According to PBEsol ΔSCF on r2SCAN+rVV10 geometries, a surface Ir atom (bonded to H and 9 Ir, and to Al of the adsorbate; 0.1 Å above the adsorbate-free surface's top heavy atom) beside reacted AlHMe2 (split into CH3Al (on Ir), H (on Ir) and CH3 (on Ir)) on adsorbate-free Ir(111) (adsorbed at a surface density of 0.98 × 10¹⁴ per cm²) (remark: its lab check passed, but had no case like this; other products may be lower) has a core-level Ir 4f7/2 binding energy (from the Fermi level, calibrated to one measured line) of 60.65 eV and a core-level Ir 4f7/2 binding-energy shift (relative to the substrate's own line) of -0.15 eV.